Simulation summary

Task: estimate the HSE06@PBE result for hexagonal aluminium sulphide (Al<sub>2</sub>S<sub>3</sub>) (P6<sub>1</sub>) (at 2 gigapascals).
Answer: theoretical smallest direct gap 4.318 eV
Measurements on Al2S3 (P61) at ambient pressure find a band gap of 4.1 eV.